First-principles data

Formula & System & Functional & Sulfuryl O–Co bond distance [angstrom] & d_min(Co–OH2) [angstrom] & Longest Co–water bond distance [angstrom] \\
\hline
monoanion [Co(SO4)2(H2O)4]⁻ in water solution & octahedral, singlet, ligand bound by 2 sulfuryl O; ligand, in any protonation state: sulfate & B3LYP-D4/C-PCM with no outer waters & 1.914 & 1.924 & 1.929 \\